According to DFT-HSE06, the H interstitial at Si3N4/polar GaN interfaces (1.8 Å into the amorphous Si3N4 from interface 2, the N face, (000-1), of GaN against Si3N4, bonded to 1 N at charge +1, bonded to 1 Si at charge -1, Fermi level at the VBM of GaN, against H2 molecules) (remark: one site in one model; its depth differs with its charge; not checked against measurements) has a formation energy of the -1 charge state of 3.25 eV.